Computed values

orthorhombic TiPtSi [Pnma], -1.5% biaxial strain in the (001) plane
functional: PBEsol
longest Pt bond length in the first coordination shell: 3.002 Å
(001) out-of-plane strain: 1.194 %

hexagonal boron nitride [P-6m2]
functional: r2SCAN+rVV10
K$_{0}$: 146 GPa
experiment: BN (cubic, F-43m): bulk modulus = 387 GPa